HSE06 predicts that NaFeO3 (R-3c) (remark: not the ground state; without LO-TO splitting) has an ω_max(Γ) of 528 1/cm. r²SCAN predicts that monoclinic ZrSc₅C₃ (Cm) has a mean bond length at the Sc site for 3-fold coordination of 2.304 Å and a mean bond length at the Zr site for 3-fold coordination of 2.227 Å.